[r2SCAN] ordered Hf0.5Ti0.5Pd2 (C2/m): reflectivity at 450 nm = 49 %, reflectivity at 550 nm = 45 %, reflectivity at 633 nm = 43 %, reflectivity at 650 nm = 42 %
[r2SCAN] Ba3Ag4Zn2 (C2/m): reflectivity at 450 nm = 61 %, reflectivity at 550 nm = 61 %, reflectivity at 633 nm = 63 %, reflectivity at 650 nm = 64 %
[r2SCAN] Ca2Ni2Si (Fdd2): reflectivity at 450 nm = 45 %, reflectivity at 550 nm = 52 %, reflectivity at 633 nm = 52 %, reflectivity at 650 nm = 52 %
[r2SCAN] BaPd3P2 (C2/m): reflectivity at 450 nm = 39 %, reflectivity at 550 nm = 41 %, reflectivity at 633 nm = 50 %, reflectivity at 650 nm = 51 %
[r2SCAN] CuAu8Sn2 (Immm): reflectivity at 450 nm = 65 %, reflectivity at 550 nm = 70 %, reflectivity at 633 nm = 73 %, reflectivity at 650 nm = 74 %
[r2SCAN] EuPt4In (F-43m): reflectivity at 450 nm = 60 %, reflectivity at 550 nm = 58 %, reflectivity at 633 nm = 54 %, reflectivity at 650 nm = 54 %
[r2SCAN] Ba3Sr2Au4 (C2/m): reflectivity at 450 nm = 73 %, reflectivity at 550 nm = 72 %, reflectivity at 633 nm = 68 %, reflectivity at 650 nm = 68 %
[r2SCAN] BaMgAg2 (Pmmn): reflectivity at 450 nm = 62 %, reflectivity at 550 nm = 68 %, reflectivity at 633 nm = 70 %, reflectivity at 650 nm = 71 %
[r2SCAN] NiRh2 (Immm): reflectivity at 450 nm = 71 %, reflectivity at 550 nm = 76 %, reflectivity at 633 nm = 78 %, reflectivity at 650 nm = 78 %
[r2SCAN] Mg3Ag3Zn2 (Immm): reflectivity at 450 nm = 76 %, reflectivity at 550 nm = 76 %, reflectivity at 633 nm = 75 %, reflectivity at 650 nm = 75 %
[r2SCAN] Hf4C2N (C2/m): reflectivity at 450 nm = 39 %, reflectivity at 550 nm = 38 %, reflectivity at 633 nm = 42 %, reflectivity at 650 nm = 43 %
[r2SCAN] CuIn2AsS2 (I-4m2): reflectivity at 450 nm = 28 %, reflectivity at 550 nm = 28 %, reflectivity at 633 nm = 26 %, reflectivity at 650 nm = 25 %
[r2SCAN] MgIrAgZn (F-43m): reflectivity at 450 nm = 52 %, reflectivity at 550 nm = 64 %, reflectivity at 633 nm = 66 %, reflectivity at 650 nm = 65 %
[r2SCAN] SrPt8P2 (C2/m): reflectivity at 450 nm = 52 %, reflectivity at 550 nm = 55 %, reflectivity at 633 nm = 59 %, reflectivity at 650 nm = 59 %
[r2SCAN] MgRuIn4 (I4/mcm): reflectivity at 450 nm = 52 %, reflectivity at 550 nm = 53 %, reflectivity at 633 nm = 50 %, reflectivity at 650 nm = 52 %
[r2SCAN] NiRu2Ga3 (Cmmm): reflectivity at 450 nm = 47 %, reflectivity at 550 nm = 49 %, reflectivity at 633 nm = 50 %, reflectivity at 650 nm = 50 %
[r2SCAN] PdZn5 (Cmmm): reflectivity at 450 nm = 66 %, reflectivity at 550 nm = 70 %, reflectivity at 633 nm = 72 %, reflectivity at 650 nm = 72 %
[r2SCAN] TaPtAl (I4mm): reflectivity at 450 nm = 49 %, reflectivity at 550 nm = 52 %, reflectivity at 633 nm = 58 %, reflectivity at 650 nm = 58 %
[r2SCAN] Sc6SnGe2Se3 (C2/m): reflectivity at 450 nm = 39 %, reflectivity at 550 nm = 42 %, reflectivity at 633 nm = 43 %, reflectivity at 650 nm = 44 %
[r2SCAN] Pd3Si (I-4): reflectivity at 450 nm = 49 %, reflectivity at 550 nm = 53 %, reflectivity at 633 nm = 58 %, reflectivity at 650 nm = 59 %
[r2SCAN] CaLaNi2Al4 (Amm2): reflectivity at 450 nm = 52 %, reflectivity at 550 nm = 51 %, reflectivity at 633 nm = 49 %, reflectivity at 650 nm = 50 %
[r2SCAN] V2Ni9Zn (P4/mmm): reflectivity at 450 nm = 70 %, reflectivity at 550 nm = 70 %, reflectivity at 633 nm = 69 %, reflectivity at 650 nm = 70 %
[r2SCAN] Ba3Au4Al4 (I-43m): reflectivity at 450 nm = 50 %, reflectivity at 550 nm = 53 %, reflectivity at 633 nm = 54 %, reflectivity at 650 nm = 56 %
[r2SCAN] CaLaAgAl (F-43m): reflectivity at 450 nm = 58 %, reflectivity at 550 nm = 59 %, reflectivity at 633 nm = 54 %, reflectivity at 650 nm = 54 %
[r2SCAN] ScPd5Ag2 (I4/mmm): reflectivity at 450 nm = 60 %, reflectivity at 550 nm = 57 %, reflectivity at 633 nm = 57 %, reflectivity at 650 nm = 57 %
[r2SCAN] Sr2RhPd4Sn3 (P-4m2): reflectivity at 450 nm = 47 %, reflectivity at 550 nm = 58 %, reflectivity at 633 nm = 63 %, reflectivity at 650 nm = 63 %
[r2SCAN] BaPd6In4 (P-6m2): reflectivity at 450 nm = 52 %, reflectivity at 550 nm = 57 %, reflectivity at 633 nm = 60 %, reflectivity at 650 nm = 59 %
[r2SCAN] MoCrPt6 (P4/mmm): reflectivity at 450 nm = 64 %, reflectivity at 550 nm = 63 %, reflectivity at 633 nm = 61 %, reflectivity at 650 nm = 62 %
[r2SCAN] NiAsP (P2_13): reflectivity at 450 nm = 60 %, reflectivity at 550 nm = 61 %, reflectivity at 633 nm = 57 %, reflectivity at 650 nm = 57 %
[r2SCAN] Y2AuSi3 (Fmmm): reflectivity at 450 nm = 47 %, reflectivity at 550 nm = 52 %, reflectivity at 633 nm = 52 %, reflectivity at 650 nm = 52 %
[r2SCAN] FePd3 (I4/mmm): reflectivity at 450 nm = 66 %, reflectivity at 550 nm = 68 %, reflectivity at 633 nm = 66 %, reflectivity at 650 nm = 66 %
[r2SCAN] CaAuZnGe2 (I-4m2): reflectivity at 450 nm = 52 %, reflectivity at 550 nm = 46 %, reflectivity at 633 nm = 44 %, reflectivity at 650 nm = 44 %